Computed values

compound & symmetry & theory & result \\
\hline
Ag5Sb3 & Cmmm & r2SCAN & states at Fermi level with spin-orbit coupling 0.33 per eV per atom \\
AgAuPt & P3m1 & r2SCAN & states at Fermi level with spin-orbit coupling 0.38 per eV per atom \\
HfP$_{4}$ScY$_{2}$ & P2/m & r2SCAN & states at Fermi level with spin-orbit coupling 0.20 per eV per atom; cohesive energy with spin-orbit coupling 5.69 eV/atom \\
Ca3RhBi3 & C2/m & r2SCAN+rVV10 & states at Fermi level with spin-orbit coupling 0.56 per eV per atom \\
TcTiW & Cmcm & r2SCAN & states at Fermi level with spin-orbit coupling 0.41 per eV per atom \\
Ga$_{3}$Pd$_{2}$PtZr$_{3}$ & P$\bar{6}$ & r2SCAN & states at Fermi level with spin-orbit coupling 0.38 per eV per atom \\
In$_{4}$La$_{2}$PtRh & Amm2 & r2SCAN & states at Fermi level with spin-orbit coupling 0.55 per eV per atom \\
C$_{6}$ScTa$_{5}$ & C2/m & r2SCAN & states at Fermi level with spin-orbit coupling 0.26 per eV per atom; cohesive energy with spin-orbit coupling 8.05 eV/atom \\